Computed values

compound & symmetry & theory & average Bader charge of Y [e] & average Bader charge of Au [e] & average Bader charge of Al [e] \\
\hline
Al12Au7Y2 & P-3 & r²SCAN & 1.79 & -3.43 & 1.70 \\